Simulation summary

| Crystal | Space group | Theory | Remark | Energy of mixing ΔE_mix (reference states: Y₂Cu₂Te and Y₂Cu₂Se, both in space group P6̄m2) [meV/atom] |
|---|---|---|---|---|
| Y₆Cu₆Te₂Se | P6̄2m | mBEEF | doubtful: it includes the strain energy of another functional's geometry | 5.128 |